DFT results

We ran r²SCAN on monoclinic Ag3ZnSn in P21/m, monoclinic and found that its interband ε2 at 0.5 eV is 93, its interband ε2 at 0.75 eV is 62, its interband ε2 at 1 eV is 39, its interband ε2 at 1.25 eV is 28, its interband ε2 at 1.5 eV is 20 and its interband ε2 at 2 eV is 13.